Computed values

Crystal; Space group; Method; Result
CdBeSe2; I-42d; r2SCAN, at 0 K, by one route; spontaneous polarization 0 μC cm⁻²
tetragonal Ag2HgSnSe4; I-4, No. 82; HSE06 with spin-orbit coupling; "overall single-axis fraction of the VBM spin texture (HSE06) 51 %; HSE06 spin-splitting energy ΔE at the CBM 0.000 meV; HSE06 k-linear spin-splitting coefficient at the CBM 0.01 eV Å; Rashba contribution to the spin texture at the conduction band edge (HSE06) 0.00 %; valley splitting at the valence band maximum (HSE06) 0.000 meV; HSE06+SOC band gap indirectness (E_dir − Eg) 0.00 eV"
wurtzite MgS; P63mc, No. 186; r²SCAN; "κ_lat along the a axis at 300 K from the phonon Boltzmann equation in r2SCAN 39.77 W/(m·K); r2SCAN lattice thermal conductivity κL in the b direction at 300 K from the phonon Boltzmann equation 39.77 W/(m·K); lattice contribution to the c-axis thermal conductivity at 300 K from Boltzmann transport theory at the r2SCAN level 42.24 W/(m·K); Λ at κ_cum/κL = 0.5 (r2SCAN phonon BTE, 300 K) 69.3 nm; lattice contribution to the thermal conductivity at 300 K (directional average, single isotope per element, r2SCAN + BTE) 43.02 W/(m·K); four-phonon scattering fraction for heat-carrying modes at 300 K from the Boltzmann transport equation with r2SCAN 13.8 %"
Ag2Ga2Te3Se; C2; r2SCAN+rVV10; lattice contribution to the thermal conductivity at 300 K, maximized over direction (Boltzmann equation, r2SCAN functional) 1.10 W/(m·K)